Calculated properties

According to r²SCAN, B6C in R-3m has a L* of 67, a CIELAB a* of -7, a CIELAB b* (+ yellow, − blue) of 0.00 and a chroma C* of 7.
At the r²SCAN level, Ba2Ru2Ga5 in No. 123 shows a L* of 67, a CIELAB a* of 0.00, a CIELAB b* (+ yellow, − blue) of -6 and a chroma C* of 6.
According to r²SCAN, Mg4RhAg3 in No. 123 has a L* of 86, a CIELAB a* of 4, a CIELAB b* (+ yellow, − blue) of 0.00 and a chroma C* of 4.
According to r²SCAN, PrPd2Ga in No. 62 has a L* of 78, a CIELAB a* of -1, a CIELAB b* (+ yellow, − blue) of 1 and a chroma C* of 1.
At the r²SCAN level, BaPt4B in No. 191 shows a L* of 78, a CIELAB a* of -3, a CIELAB b* (+ yellow, − blue) of 5 and a chroma C* of 6.
According to r²SCAN, Mg2ZrRh in No. 139 has a L* of 78, a CIELAB a* of 1, a CIELAB b* (+ yellow, − blue) of 2 and a chroma C* of 3.
At the r²SCAN level, Ru4PtGa5 in No. 123 shows a L* of 69, a CIELAB a* of -2, a CIELAB b* (+ yellow, − blue) of -6 and a chroma C* of 7.
According to r2SCAN+rVV10, Ag3Br3F in No. 63 has a L* of 35, a CIELAB a* of 21, a CIELAB b* (+ yellow, − blue) of 1 and a chroma C* of 21.
At the r²SCAN level, Pd5InS in P4/mmm shows a L* of 80, a CIELAB a* of 2, a CIELAB b* (+ yellow, − blue) of 1 and a chroma C* of 2.
At the r²SCAN level, Zr5TaN6 in No. 12 shows a L* of 97, a CIELAB a* of -1, a CIELAB b* (+ yellow, − blue) of 7 and a chroma C* of 7.
At the r²SCAN level, Ca2AgZn6 in No. 225 shows a L* of 92, a CIELAB a* of 1, a CIELAB b* (+ yellow, − blue) of 6 and a chroma C* of 6.
At the r²SCAN level, WIr2Pt4 in No. 12 shows a L* of 85, a CIELAB a* of 1, a CIELAB b* (+ yellow, − blue) of 0.00 and a chroma C* of 1.
At the r²SCAN level, SrCa2PdPt8 in No. 166 shows a L* of 83, a CIELAB a* of -2, a CIELAB b* (+ yellow, − blue) of 7 and a chroma C* of 7.
At the r²SCAN level, Sr2MgCu4Ge3 in P-4m2 shows a L* of 77, a CIELAB a* of 3, a CIELAB b* (+ yellow, − blue) of 10 and a chroma C* of 11.
According to r²SCAN, BaZnGa in No. 187 has a L* of 76, a CIELAB a* of 6, a CIELAB b* (+ yellow, − blue) of 11 and a chroma C* of 13.
According to r²SCAN, YPd3In2 in No. 164 has a L* of 75, a CIELAB a* of 3, a CIELAB b* (+ yellow, − blue) of 16 and a chroma C* of 17.
According to r²SCAN, Y4ZnPSe2 in No. 10 has a L* of 62, a CIELAB a* of 3, a CIELAB b* (+ yellow, − blue) of 0.00 and a chroma C* of 3.
According to r²SCAN, Ca2CuZn4Ga3 in No. 115 has a L* of 81, a CIELAB a* of 0.00, a CIELAB b* (+ yellow, − blue) of 5 and a chroma C* of 5.
According to r²SCAN, Sc6Zn5 in No. 71 has a L* of 74, a CIELAB a* of -1, a CIELAB b* (+ yellow, − blue) of -3 and a chroma C* of 3.
According to r²SCAN, V5Mo3 in No. 123 has a L* of 82, a CIELAB a* of -2, a CIELAB b* (+ yellow, − blue) of 3 and a chroma C* of 4.
According to r2SCAN+rVV10, Ta3NbSe2 in No. 99 has a L* of 74, a CIELAB a* of 2, a CIELAB b* (+ yellow, − blue) of 7 and a chroma C* of 7.
At the r²SCAN level, hexagonal Laves phase MgCo2 shows a L* of 83, a CIELAB a* of 0.00, a CIELAB b* (+ yellow, − blue) of -2 and a chroma C* of 2.
At the r²SCAN level, Nb6VW2 in No. 12 shows a L* of 81, a CIELAB a* of 1, a CIELAB b* (+ yellow, − blue) of 1 and a chroma C* of 1.
According to r²SCAN, Sc2Ru2Ga in Immm has a L* of 78, a CIELAB a* of 0.00, a CIELAB b* (+ yellow, − blue) of 0.00 and a chroma C* of 1.
At the r²SCAN level, ZrPd6Au5 in No. 65 shows a L* of 81, a CIELAB a* of 0.00, a CIELAB b* (+ yellow, − blue) of 0.00 and a chroma C* of 0.00.
According to r²SCAN, Y3Ir2PdIn2Sn in Amm2 has a L* of 75, a CIELAB a* of 0.00, a CIELAB b* (+ yellow, − blue) of 0.00 and a chroma C* of 0.00.
At the r²SCAN level, TbNiGa2 in Cmcm shows a L* of 77, a CIELAB a* of 4, a CIELAB b* (+ yellow, − blue) of 6 and a chroma C* of 8.
At the r²SCAN level, LaMg3Ag4 in No. 166 shows a L* of 84, a CIELAB a* of 1, a CIELAB b* (+ yellow, − blue) of 0.00 and a chroma C* of 1.
According to r²SCAN, AuSn5 in Cmmm has a L* of 93, a CIELAB a* of 0.00, a CIELAB b* (+ yellow, − blue) of -1 and a chroma C* of 1.
According to r2SCAN+rVV10, FrHPo in No. 38 has a L* of 69, a CIELAB a* of 0.00, a CIELAB b* (+ yellow, − blue) of 7 and a chroma C* of 7.
According to r²SCAN, Co4Zn5 in No. 139 has a L* of 76, a CIELAB a* of -1, a CIELAB b* (+ yellow, − blue) of 0.00 and a chroma C* of 1.
At the r²SCAN level, Ca5MgCu in No. 123 shows a L* of 89, a CIELAB a* of -4, a CIELAB b* (+ yellow, − blue) of 11 and a chroma C* of 11.